YAgS2 (P3m1) by HSE06 -> volume per atom 23.5 Å^3/atom